Calculated properties

r²SCAN run on CdRbSb [P2_13, cubic] finished: density = 4.63 g/cm³, energy above competing phases = 63 meV/atom, cohesive energy = 1.91 eV/atom
r²SCAN, of the electrons alone, at long wavelengths run on Hg2Zn3(CN)4Cl2 [Cm] finished: birefringence = 0.388, refractive index = 1.667
r²SCAN+rVV10 run on Al2S4Zn [R3m, rhombohedral] finished: computed least direct gap = 1.36 eV
DD-RSH-CAM with spin-orbit coupling run on AgRbTe [Pnma, orthorhombic] finished: computed band gap = 1.8 eV
HSE06 run on CdO4Se [Pmn2_1, orthorhombic] finished: computed band gap = 4.2 eV
r²SCAN run on AlAsO3 [Pnma, orthorhombic] finished: static dielectric constant = 21
r²SCAN+rVV10 run on Cl3Cs2I3Zr [R3m, rhombohedral] finished: net magnetic moment = 0.0 μB/atom
r²SCAN run on KMgScTe3 [Cmcm, orthorhombic] finished: computed band gap = 1.5 eV
r²SCAN run on SrMg4Ge [Cmcm] finished: density = 2.90 g/cm³, energy above competing phases = 49 meV/atom, cohesive energy = 2.36 eV/atom, states at Fermi level = 0.32 per eV per atom
r²SCAN+rVV10 run on AsCl3P2Si3 [P31m, trigonal] finished: density = 2.60 g/cm³, energy above competing phases = 24 meV/atom, cohesive energy = 3.86 eV/atom
r²SCAN+rVV10 run on CoZr2 [I4/mcm, tetragonal] finished: net magnetic moment = 0.0 μB/atom
r²SCAN run on BaCl3Li [Imma, orthorhombic] finished: volume = 24 Å³/atom